NaGeP (R3m); r2SCAN+rVV10; frequency of the lowest-lying optical mode: 115 1/cm; highest optical phonon frequency for q → 0 including the nonanalytic term: 379 1/cm; frequency of Na vibrating in phase with its periodic images: 138 1/cm